Computed values

K2HfCl2I4 (space group C2/m)
functional: r²SCAN
smallest first-neighbour distance of chlorine: 2.426 angstrom
longest Cl–X distance (X = first-shell neighbor): 2.426 angstrom

NaHClBr (space group Cm, monoclinic), +1.5% biaxial strain in the (100) plane, other dimensions held
functional: r²SCAN
remark: doubtful: two programs disagree under PBEsol
smallest first-neighbour distance of chlorine: 1.412 angstrom
longest Cl–X distance (X = first-shell neighbor): 1.412 angstrom

FrBrCl (space group C2/m, monoclinic)
functional: r²SCAN
smallest first-neighbour distance of chlorine: 2.845 angstrom
longest Cl–X distance (X = first-shell neighbor): 2.845 angstrom

B2ClBr5 (space group Pm)
functional: HSE06+D3
smallest first-neighbour distance of chlorine: 1.728 angstrom
longest Cl–X distance (X = first-shell neighbor): 1.728 angstrom

C<sub>2</sub>H<sub>3</sub>AgClN (space group P2<sub>1</sub>/m, monoclinic)
functional: r2SCAN+D3(BJ)
smallest first-neighbour distance of chlorine: 2.389 angstrom

Rb<sub>2</sub>HfCl<sub>2</sub>I<sub>4</sub> (space group C2/m, monoclinic)
functional: HSE06
smallest first-neighbour distance of chlorine: 2.427 angstrom
longest Cl–X distance (X = first-shell neighbor): 2.427 angstrom

Fr<sub>6</sub>H<sub>2</sub>BrCl<sub>3</sub> (space group Cm, monoclinic)
functional: r²SCAN
smallest first-neighbour distance of chlorine: 3.550 angstrom
longest Cl–X distance (X = first-shell neighbor): 3.595 angstrom